Computed values

non-crystalline InGaZnO4, random atom, defect-free | r2SCAN ΔSCF (remark: not checked against measurements; a learned potential made the glass) | average O 1s BE shift for the 3 sites with 2 In and 2 Zn nearest neighbors (vs. the O mean in the defect-free film) -0.37 eV | average O 1s BE shift for the 3 sites with 3 In and 1 Ga nearest neighbors (vs. the O mean in the defect-free film) -0.01 eV | average O 1s BE shift for the 5 sites with 3 In and 1 Zn nearest neighbors (vs. the O mean in the defect-free film) -0.13 eV | average O 1s BE shift for the 5 sites with 1 In and 2 Ga nearest neighbors (vs. the O mean in the defect-free film) 0.30 eV | mean O 1s core-level binding-energy shift over the 3 sites bonded to 1 In, 2 Ga and 1 Zn (relative to the O mean in the defect-free film) 0.42 eV | mean O 1s core-level binding-energy shift over the 11 sites bonded to 1 In, 1 Ga and 1 Zn (relative to the O mean in the defect-free film) -0.21 eV